InGa2P3 (P3m1), -3% uniaxial strain along [0001]
functional: GFN1-xTB (tight binding)
energy relative to the unstrained structure: 7.723 meV/atom
uniaxial stress σ (positive in tension): -3.553 GPa

monoclinic SnSi<sub>3</sub>C<sub>2</sub>Ge<sub>2</sub> (Pm), at a pressure of 10 GPa
functional: GFN1-xTB (tight binding)
remark: doubtful: it relaxed to a cell whose proportions differ from the given one's by over 8%
electronic DOS in a window of about ±0.2 eV centered on the Fermi energy: 0.201 states/eV per atom

rhombohedral LiAsF<sub>6</sub> (lithium hexafluoroarsenate) (R-3), -1% strain applied along the [11-20] axis
functional: DFT (LDA)
energy relative to the unstrained structure: 0.190 meV/atom
uniaxial stress σ (positive in tension): -0.577 GPa

BiSi3 (Im-3m), -1% biaxial strain in the (001) plane
functional: LDA (VWN)
electronic DOS in a window of about ±0.2 eV centered on the Fermi energy: 0.544 states/eV per atom

CaNbAsO6 (P312)
functional: SCAN
cell volume per atom: 12.5 Å^3/atom

rock-salt lithium iodide
functional: PBE+D3(BJ)
static ε<sub>r</sub>: 13.2
experiment: static permittivity 16.85

ZrSeTe, 2D slab, -1.6% in-plane uniaxial strain perpendicular to the shortest lattice vector
functional: DFT-PBE
remark: doubtful
electron work function: 4.93 eV

monoclinic Hf<sub>2</sub>Zr<sub>5</sub>N<sub>7</sub> (C2/m), (010) biaxial strain, ε = +1.2%
functional: PET-OMat-S (machine-learned potential)
cell volume per atom: 12.2 Å^3/atom

NaCl-type vanadium monoxide
functional: DFT-r2SCAN
electronic DOS in a window of about ±0.2 eV centered on the Fermi energy: 1.190 states/eV per atom
⟨v<sub>F</sub>⟩: 4.142 10⁵ m/s

tetragonal Sr<sub>2</sub>ZrRuO<sub>6</sub> (I4/m), (001) biaxial strain, ε = -1.5%
functional: r²SCAN+rVV10
remark: doubtful: the average over energy may be far from the value at the Fermi level itself, and can even change the other way
electronic DOS in a window of about ±0.2 eV centered on the Fermi energy: 0.274 states/eV per atom

rhombohedral Li<sub>2</sub>TaNbO<sub>6</sub> (R-3), -2.4% strain applied along the [0001] axis
functional: DFT (LDA)
electron effective mass: 0.59 m₀

trigonal WMoN<sub>2</sub> (P3m1), (0001) biaxial strain, ε<sub>∥</sub> = +1.5%, ε<sub>⊥</sub> = 0
functional: DFT (LDA)
electronic DOS in a window of about ±0.2 eV centered on the Fermi energy: 0.351 states/eV per atom
energy relative to the unstrained structure: 12.08 meV/atom
mean in-plane stress (negative in compression): 13.10 GPa

tetragonal PtCd<sub>4</sub> (P4/nbm)
functional: DFT-PBE
remark: doubtful
electronic DOS in a window of about ±0.2 eV centered on the Fermi energy: 0.270 states/eV per atom

orthorhombic W<sub>2</sub>RuFe<sub>3</sub> (Ama2), (010) biaxial strain, ε = +1%
functional: MACE-MPA-0 (machine-learned potential)
cell volume per atom: 13.0 Å^3/atom

WRu6 (I4/mmm)
functional: PET-OMat-S (machine-learned potential)
modulus of rigidity (Hill average): 142.8 GPa
Young's modulus (Voigt–Reuss–Hill average): 367.3 GPa
Poisson's ratio ν<sub>H</sub> in the Hill approximation: 0.286
polycrystalline longitudinal sound velocity: 6.000 km s⁻¹
transverse acoustic velocity v<sub>T</sub> in polycrystalline form: 3.285 km s⁻¹
Debye temperature from elastic constants: 450.7 K

hexagonal AlB<sub>2</sub> (aluminum diboride) (P6/mmm)
functional: DFT (LDA)
ΔH<sub>f</sub>: -0.07 eV atom⁻¹
experiment: formation enthalpy -16 kcal/mol (298 K)